Computed values

When a surface Al atom (bonded to 5 O, and to F of the adsorbate; 3.5 Å below the adsorbate-free surface's top heavy atom) beside intact adsorbed ClF3 on amorphous Al2O3 with a surface OH density of 7.2 nm⁻² (at a coverage of 0.90/nm²) is calculated with HSE06 ΔSCF on r²SCAN+rVV10 geometries (remark: its lab check passed, but had no case like this; one small patch, and a learned potential made the glass; the surface is metastable, as it has a lower form; its calibration, in a metal, may not carry over; at best metastable, as a reacted form is lower), the core-level Al 2p3/2 binding energy (from the vacuum level of the adsorbate-free surface, calibrated to one measured line) is 79.25 eV.